DFT results

transfer of one hydrogen atom from AlH(CH$_{3}$)$_{2}$* to the surface, leaving Al(CH$_{3}$)$_{2}$*, on Cl-modified NiAl(110) (Al/Ni-terminated, 7.5 preadsorbed Cl/nm²), slab area 0.94 × 10⁻¹⁴ cm² per cell by rev-vdW-DF2 (remark: this method missed its lab check on clean surfaces' barriers; the layer rearranges into a higher form than its reference, and a lower one may exist; the saddle has no imaginary mode on a rigid slab; the saddle is mainly another motion than the bond's breaking) -> E$_{a}$ from the adsorbed reactant 0.12 eV, activation barrier for the back reaction starting from separately adsorbed products 0.34 eV
O vacancy with 2 N in place of 2 O beside it near the interface of Al2O3 on As-terminated In0.5Ga0.5As(001), a-Al$_{2}$O$_{3}$, 1.0 Å from interface 1 = upper As-terminated In$_{0.5}$Ga$_{0.5}$As(001) surface in contact with Al$_{2}$O$_{3}$ by HSE06 hybrid DFT (remark: one site in one model; shallow levels aren't counted; includes a wider rearrangement of the stack; its depth differs with its charge) -> charge state stable throughout the band gap of In$_{0.5}$Ga$_{0.5}$As 0.00 e
Ta incorporated at one Si lattice site in the surface plane of CoSi$_{2}$(110) with mixed Co–Si termination by BEEF-vdW on rescaled rev-vdW-DF2 geometries (remark: the same calculation in rev-vdW-DF2 missed its lab check on pure metals) -> substitution energy of Ta for Si relative to bulk Ta and bulk Si 1.06 eV, ΔE$_{seg}$ (this site minus the equivalent site at 3.8 Å depth) 0.52 eV
a-InGaZnO$_{4}$ model prepared by cooling at 270 K/ps, Zn atom (bonded to 4 O; to 5 O without the defect; 3.92 Å from the defect) at an O vacancy (charge +2; the missing O was bonded to 1 In, 1 Ga and 1 Zn; nearest metals Zn at 1.9 Å, In at 2.2 Å, Zn at 2.5 Å, Ga at 3.1 Å and Zn at 3.4 Å) by HSE06 on r2SCAN geometries (remark: such values missed their lab check; a learned potential made the glass; includes a lasting rearrangement of the glass) -> C_Q(⁶⁷Zn) 27.3 MHz